Calculated properties

Formula, Symmetry, Case, Method, Remark, Result
ordered InTe0.5Se0.5, "P63mc, no. 186", "isolated sheet, number of layers: 2", PBEsol+D3, -, energy of cleavage 0.4 J/m^2
Ni2InBi, Pmn21, "(100) surface, 6.0 Å film", optB88-vdW, -, workfunction 4.3 eV
ordered Hf0.5Zr0.5O2, "P-4m2, no. 115", "neutral point defect V_{Hf}, 24-site supercell", revPBE, -, total spin moment ms of the cell 4 μ_B; largest local spin magnetic moment μ_spin 0.660 μ_B
TaVSn2S6TeSe, P3m1, -, HSE03, -, computed band-gap energy 0.0 eV
Sb4S3Te3, -, "I substituting for Te (site 1 of 3) in a sheet, 1 in 6", DFT (PBEsol), doubtful, total spin moment ms of the cell 0.316 μ_B; largest local spin magnetic moment μ_spin 0.020 μ_B
GeSi2C3, "P3m1, no. 156", "neutral point defect V_{C} (next to 1 Ge and 3 Si), 24-atom supercell, referenced to the pure elements", DFT-LDA, doubtful: it includes the strain energy of another functional's geometry, formation energy E_f 3.5 eV
NaH2AlCO5, "Imma, no. 74", "neutral point defect F_{i}, 40-site supercell", DFT-LDA, doubtful, total spin moment ms of the cell 0.374 μ_B; largest local spin magnetic moment μ_spin 0.201 μ_B
hafnium tetrachloride, "P-1, no. 2", "point defect S_{Cl} (2-fold site), substitution level 1/24", PET-OMat-S+D3(BJ) (machine-learned potential), -, ΔE_sub 2.7 eV
Ag2NiSn, P4/nmm, "neutral Ag vacancy (13-fold site), 32-atom cell, from the pure elements", r2SCAN meta-GGA, -, formation energy E_f 0.5 eV
Al2Hf5C3, "R-3m, no. 166", "neutral point defect V_{Al}, 30-site supercell", DFT (PBE), -, mean radial displacement of the defect's first coordination shell (positive outward) 0.000 Å; maximum displacement of a host atom from its unrelaxed position 0.051 Å
IrRu, "P4/mmm, no. 123", "neutral point defect Ru_{Ir}, ruthenium-rich, 32 atoms/cell", DFT (PBE), -, formation energy E_f 0.1 eV
HgCdMgTe3, "P3m1, no. 156", "point defect Ga_{Mg}, substitution level 1/4", optB88-vdW, "doubtful: the moment doesn't fit the electron count, so bands are partly filled on this k-mesh", total spin moment ms of the cell 0.643 μ_B; largest local spin magnetic moment μ_spin 0.137 μ_B
orthorhombic InS, Pnnm, "(001) surface, 7.9 Å film", DFT (PBE), -, ionization potential (IP) 5.5 eV
pyrite iridium oxide, -, "point defect Ga_{Ir}, substitution level 1/8", r2SCAN meta-GGA, -, "a-axis lattice constant 4.870 Å; ⟨dNN⟩ (dopant site, 6-fold coordination) 2.000 Å; relative change in mean atomic volume -0.669 %"
ZnIrHfCa, "F-43m, no. 216", "neutral point defect Ca_{Zn}, 32-site supercell", DFT (PBEsol), -, DOS within ~0.4 eV of EF 0.580 states/eV per atom
(110) NbTiCN surface, "P4/mmm, no. 123", 8.7 Å thick film, DFT (PBE), -, DOS within ~0.2 eV of EF 0.393 states/eV per atom
AlSc3, -, "film, in (111) orientation,, thickness of about 10 Å, with substitution of the outermost Sc by Ni", DFT (PBE), -, workfunction 4.3 eV
(001) cubic rubidium borohydride surface, "F-43m, no. 216", 10.4 Å thick film, DFT (PBEsol), -, surface energy 0.1 J/m^2
Bi2Sb4Se6Te3, "C2/m, no. 12", "isolated sheet, layer count 1", PBE+D3(BJ), -, average electron effective mass 0.10 m0
AlBN2, P-4m2, -, PBE+D3(BJ), doubtful: the cell and its end members may not have kept one structure, excess enthalpy over a mechanical mixture of F-43m BN and F-43m AlN 329.4 meV per atom
BeLiAs, "P4/nmm, no. 129", -, HSE06@PBE, -, computed minimum direct band gap 1.947 eV
tin dioxide, -, "film, in (001) orientation,, thickness of about 8 Å, with substitution of the outermost Sn by Hf", DFT (PBEsol), -, ionization potential (IP) 5.1 eV
WMo3S4Se4, P3m1, "As substituting for S (site 2 of 4), 6.25% As", GFN1-xTB (tight binding), -, computed energy separation between the highest filled and lowest empty states 0.000 eV
CsRbSnCl6, F-43m, -, DFT (PBEsol), -, transverse wave speed cT in a polycrystalline solid 1.379 km/s; ΘD (elastic) 147.3 K
AlGaInAs3, -, "film, in (11-20) orientation,, thickness t ≈ 8 Å (ordered-cell indices)", r2SCAN+D4, -, EA 4.0 eV
(11-20) ordered In0.5Ga0.5N surface, "P3m1, no. 156", 8.4 Å thick film, DFT (PBEsol), -, ionization potential (IP) 5.4 eV
Re2Zr, "P63/mmc, no. 194", "neutral point defect V_{Re} (site 2 of 2), zirconium-rich, 36 atoms/cell", DFT (PBE), -, formation energy E_f 2.6 eV
(11-20) CdPbSSe surface, "R3m, no. 160", 4.2 Å thick film, r2SCAN+rVV10, -, surface energy 0.4 J/m^2
Hg2CdS3, "P3m1, no. 156", "point defect In_{Cd}, substitution level 1/4", DFT (PBE), -, computed energy separation between the highest filled and lowest empty states 0.000 eV
(11-20) TaScC2 surface, "R-3m, no. 166", 9.5 Å thick film, DFT (PBEsol), -, DOS within ~0.2 eV of EF 0.293 states/eV per atom
(010) W2TaCN2 surface, "Amm2, no. 38", 4.4 Å thick film, DFT (PBE), -, DOS within ~0.2 eV of EF 0.940 states/eV per atom
Cu3InO2, "P2, no. 3", -, SevenNet-l3i5 (machine-learned potential), doubtful: it relaxed to a cell whose proportions differ from the given one's by over 8%; without LO-TO splitting, highest phonon wavenumber at q = 0 (without LO–TO splitting) 618 cm⁻¹